Calculated properties

transition-state theory on r²SCAN+rVV10 run on isolated Ru adatom on Mo(110) (remark: this method missed its lab check on barriers) finished: rate per path of hopping in the easiest direction (25 °C) = 1.1 s⁻¹, rate per path of hopping in the easiest direction (100 °C) = 320 s⁻¹, rate per path of hopping in the easiest direction (250 °C) = 200000 s⁻¹, rate per path of hopping in the easiest direction (400 °C) = 7.3e+06 s⁻¹
r²SCAN+rVV10 run on wurtzite AlN with 16.7% Ca and 16.7% Ti on the cation sublattice, (0001) film at -2% biaxial strain, one quasi-random Al32Ca8Ti8N48 cell (remark: not checked against measurements) finished: static permittivity perpendicular to c (at fixed strain) = 9.92, static permittivity along c (at fixed strain) = 12.16
DD-r²SCAN run on 4H-SiC [P6_3mc, no. 186], selenium substituting for carbon, in its lowest form at each charge (remark: not checked against measurements) finished: transition level above valence band (+1/0) = 2.90 eV, pressure coefficient of the transition level's height above the valence band (+1/0) = 6 meV/GPa, pressure coefficient of the transition level's depth below the conduction band (+1/0) = -3 meV/GPa
r²SCAN + a Boltzmann size-effect model run on tetragonal ZrCo2Si2 [I4/mmm, no. 139], (100) top surface, current in that plane and perpendicular to [010], single crystal with fully diffuse surfaces (remark: not checked against measurements; its bulk resistivity comes from a calculation that missed its lab check) finished: square-wire resistivity at 295 K (5 nm wide) = 20.7 μΩ cm, square-wire resistivity at 295 K (10 nm wide) = 14.2 μΩ cm, square-wire resistivity at 295 K (20 nm wide) = 10.7 μΩ cm